DFT results

AuCuBi (space group P4/nmm) was studied in PET-OMat-S (machine-learned potential) (remark: doubtful: it relaxed to a cell whose proportions differ from the given one's by over 8%), where its volume equals 20.2 Å³ per atom.

Within DFT (PBE), TiMoSi4 (space group Cmme) is found to have a volume of 13.9 Å³ per atom.